Computed values

The reaction Hf(OCH3)3* + F* + Si(CH3)3(OCH3)(g) → Hf(OCH3)4* + SiF(CH3)3(g) at a top Hf atom (originally bonded to already come out onto the surface, 6.3 Å from its site, and has 6 F) on fluorine-terminated m-HfO₂(1̄11) with a F surface density of 18.3 nm⁻² (1.31 nm² cell of a rebuilt version of the surface) was studied in HSE06-D3(BJ)//r2SCAN+rVV10 (remark: not checked against measurements; includes a rearrangement of the surface; the surface has many rebuilt forms, and lower ones may exist; the surface is metastable, as it has a lower form), where its reaction energy ΔE for taking up the ligand equals -0.32 eV. The reaction In* + F* + Hhfac(g) → In(hfac)* + HF(g) at a top In atom (originally bonded to 3 O and 3 F) on fluorine-terminated bixbyite-type In₂O₃(111) with a F surface density of 3.4 nm⁻² (1.78 nm^2 surface supercell) was studied in ωB97M-V//r2SCAN+rVV10 (remark: not checked against measurements; a state may be metastable), where its reaction energy ΔE for taking up the ligand equals -0.11 eV. Within r2SCAN+rVV10, the reaction Si* + F* + Hhfac(g) → Si(hfac)* + HF(g) at a top Si atom (originally bonded to 3 O and 1 F) on low-cristobalite SiO₂(101) with 4.9 F per nm² (1.63 nm^2 surface supercell) (remark: not checked against measurements) is found to have a reaction energy ΔE for taking up the ligand of 0.64 eV. Within r2SCAN+rVV10, the reaction Mo(CO)* + CO(g) → Mo(CO)2* at the added Mo atom (originally bonded to 4 Mo) on Mo(110) slab with an adatom (1.75 nm^2 surface supercell) (remark: not checked against measurements; a state may be metastable) is found to have a reaction energy ΔE for taking up the ligand of -2.75 eV.